crystal; space group; case; method; remark; result
InAl3P4; P-4m2, No. 115; neutral antisite In on the Al sublattice (In_Al) (site 2 of 4), 32-atom cell, from the pure elements; r2SCAN+D3(BJ)-ATM; -; E_f 0.84 eV
pyrite-type SiN2; -; vanadium replacing Si, 1 in 16; DFT (PBEsol); -; "net spin magnetization integrated over the cell 1 μB; maximum site-projected spin moment 0.804 μB"
GeBi4Te7; P-3m1, No. 164; Nb replacing Bi (Nb_Bi) (site 2 of 2), 1 in 12; rVV10; -; substitution energy E_sub 0.74 eV
InGa3Al2N6(100) slab; C2, No. 5; 4.8 Å film; r2SCAN+D3(BJ); doubtful: it includes the strain energy of another functional's geometry; surface energy σ 2.42 J/m2
Rb2NaMnH6(11-20) slab; P-3m1, No. 164; 5.9 Å film; rev-vdW-DF2; doubtful: it includes the strain energy of another functional's geometry; surface energy σ 0.30 J/m2
BaMgSi; Pnma; (010) surface, 9.5 Å film; HISS+SOC; -; VBM depth below vacuum 3.03 eV
Ga3NAsSb(100) slab; Imm2, No. 44; 11.2 Å film; DFT (PBEsol); -; surface energy σ 0.33 J/m2
Ti2Mo8Ge3Si3; P1, No. 1; neutral vacancy on the Si sublattice (V_Si) (site 2 of 2), 32-atom cell; HSE06 hybrid DFT; -; density of electronic states g(E) within roughly 0.4 eV on either side of the Fermi level 0.397 states/eV per atom
Y3Cu4SiGe3; Imm2, No. 44; -; r2SCAN meta-GGA; -; "ρ 6.678 g cm⁻³; mean nearest-neighbour (NN) spacing 2.591 angstrom; a-axis lattice constant 4.181 angstrom; cell length b 13.82 angstrom; c 6.599 angstrom; average distance d_avg from Si to the 3 nearest atoms 2.418 angstrom"
TbNi2P2; I4/mmm, No. 139; -; r2SCAN meta-GGA; -; "density of electronic states g(E) within roughly 0.2 eV on either side of the Fermi level 1.087 states/eV per atom; spin polarisation of the electronic states near the Fermi level -73.25 %; maximum site-projected spin moment 5.796 μB"
Nb3Mo4; R-3, No. 148; W replacing Nb (W_Nb), 1 in 12; r2SCAN meta-GGA; -; "a-axis lattice constant 11.99 angstrom; c 5.551 angstrom; ⟨d⟩ from the doped site to its 8 NNs 2.758 angstrom; ΔV_atom/V_atom -0.442 %"
SnSi8C; P1, No. 1; neutral vacancy on the Si sublattice (V_Si) (site 7 of 8), 30-atom cell, from the pure elements; SOGGA; doubtful: it includes the strain energy of another functional's geometry; E_f 3.06 eV
Y2Ir3Ga; P6_3/mmc, No. 194; Si replacing Ga (Si_Ga), 1 in 6; r2SCAN+SOC; -; substitution energy E_sub -0.67 eV
Cu4Pd2AuSn; Amm2, No. 38; -; HSE06 hybrid DFT; -; ΔH_f -0.26 eV per atom
La2Pd2Ge; P4/mbm; (101) surface, 10.6 Å film; vdW-DF3-opt1; -; density of electronic states g(E) within roughly 0.2 eV on either side of the Fermi level 0.579 states/eV per atom
TaMo3S4Te4; Pm, No. 6; Bi replacing Te (Bi_Te) (site 3 of 4), 1 in 8; rev-vdW-DF2; doubtful: it includes the strain energy of another functional's geometry; substitution energy E_sub 1.07 eV
Hf3NbCN2; I4mm, No. 107; W replacing Hf (W_Hf) (4-fold site), 1 in 15; PET-OMAD-S (machine-learned potential); -; substitution energy E_sub 1.53 eV
Cu4AlGa2BS8; C2; -; r2SCAN meta-GGA; -; effective mass of electrons 0.24 m_e
Pt2B; Fddd, No. 70; neutral Pt self-interstitial (Pt_i), 24-atom cell, B-rich; r2SCAN-L; doubtful: it includes the strain energy of another functional's geometry; E_f 3.23 eV
Ni2P2O7; C2/m; neutral O vacancy (site 3 of 3), 33-atom cell; HSE06 hybrid DFT; not the ground state; "computed largest spacing between adjacent energy levels near the Fermi level 3.617 eV; computed electronic gap between occupied and empty levels 3.617 eV; net spin magnetization integrated over the cell 12 μB; maximum site-projected spin moment 1.794 μB"
CaAu2AgZn2; P-3m1; Hg substituting for Zn, 1 in 12; HSE06 hybrid DFT; -; density of electronic states g(E) within roughly 0.4 eV on either side of the Fermi level 0.318 states/eV per atom
Sr3LiPd3; Cmcm, No. 63; -; r2SCAN+SOC; doubtful: it includes the strain energy of another functional's geometry; ΔH_f -0.54 eV per atom
ScInO(11-20) slab; R-3m, No. 166; 10.3 Å film; r2SCAN+D3(BJ); -; work function Φ 3.01 eV
Sn3GeTe4; Amm2; -; HSE06 hybrid DFT; doubtful: it includes the strain energy of another functional's geometry; ΔH_f -0.14 eV per atom
Ti3Te2; I4/mmm, No. 139; 2D form, 1 layer; vdW-DF2; -; energy of cleavage 0.31 J/m2
Bi3SeS3(010) slab; P2_1/m, No. 11; 9.6 Å film; rev-vdW-DF2; doubtful: it includes the strain energy of another functional's geometry; surface energy σ 0.37 J/m2
RhPt2Ni2Al5; P4/mmm; (110) surface, 6.2 Å film; HSEsol+SOC; doubtful: the k-mesh, or the interpolation on it, may be too coarse; work function Φ 4.99 eV
SnGeO4(100) slab; Pmmm, No. 47; 7.6 Å film; DFT (PBEsol); -; surface energy σ 1.85 J/m2
CrBr2(001) slab; P4_2/mnm, No. 136; 9.4 Å film; PBEsol+U; -; net magnetization 1.33 μB per atom
Ag3O; P-31m, No. 162; neutral vacancy on the O sublattice (V_O), 24-atom cell, O-rich; DFT (PBEsol); -; E_f 0.54 eV
δ′-Ti2N; -; In replacing Ti (In_Ti), 1 in 20; BEEF-vdW; -; density of electronic states g(E) within roughly 0.4 eV on either side of the Fermi level 0.568 states/eV per atom
Sc2IrCo; Fm-3m, No. 225; neutral antisite Co on the Ir sublattice (Co_Ir), 32-atom cell, from the pure elements; vdW-DF-C09; doubtful: it includes the strain energy of another functional's geometry; E_f 1.65 eV